## C36 NbZn2 [P63/mmc]
r2SCAN results
interband contribution to ε_2 at 0.5 eV: 71
interband contribution to ε_2 at 0.75 eV: 52
interband contribution to ε_2 at 1 eV: 48
interband contribution to ε_2 at 1.25 eV: 40
interband contribution to ε_2 at 1.5 eV: 33
interband contribution to ε_2 at 2 eV: 20

## ZrAgB [No. 164]
r2SCAN results
mean atoms-in-molecules (AIM) charge on Zr: 1.39 e
mean atoms-in-molecules (AIM) charge on Ag: -0.46 e
mean atoms-in-molecules (AIM) charge on B: -0.93 e

## NaLi₂PS₄ [No. 121]
r2SCAN results
E_f: -1.09 eV/atom

## YV₆Sn₂Ge₄ [No. 191]
r2SCAN results
Drude plasma energy ħΩ_p: 2.26 eV
Fermi velocity v_F (rms): 3.51 ×10⁵ m/s
figure of merit ρ_0λ: 35.1 ×10⁻¹⁶ Ω m²
minimum unscreened plasma frequency: 1.53 eV
max. plasma freq.: 2.54 eV
product of resistivity and electron mean free path along the most favourable axis: 28.2 ×10⁻¹⁶ Ω m²

## Sr₂Pd₃Ge₅ [No. 72]
r2SCAN results
shortest Pd–Ge distance: 2.51 Å
shortest Sr–Ge distance: 3.18 Å

## YCu₄Al₈ [No. 139]
r2SCAN results
Drude plasma energy ħΩ_p: 4.42 eV
Fermi velocity v_F (rms): 6.73 ×10⁵ m/s
figure of merit ρ_0λ: 17.7 ×10⁻¹⁶ Ω m²
minimum unscreened plasma frequency: 4.39 eV
max. plasma freq.: 4.48 eV
product of resistivity and electron mean free path along the most favourable axis: 17.0 ×10⁻¹⁶ Ω m²

## Ba2In6Ge3 [P-62m]
r2SCAN results
(ρλ)_max (worst transport axis): 27.7 ×10⁻¹⁶ Ω m²

## Ti₄SbPN₂ [No. 187]
r2SCAN results
bulk modulus B_0: 177 GPa